Computed values

CuAl2PN4 [Pc], (010) surface by r2SCAN meta-GGA -> E_vac − E_VBM 4.33 eV
monoclinic Ge₂S₃F₂ [#14] by r2SCAN meta-GGA -> magnetization M 0.00 Bohr magnetons per atom
triclinic Gd₃CuO₆ (gadolinium copper oxide) [#2] by r²SCAN+U -> crystallographic density Dx 7.84 g/cc, formation energy with respect to competing phases 27 meV per atom
Sc4As2S3 [C2] by r²SCAN+rVV10 -> formation enthalpy -1.93 eV atom⁻¹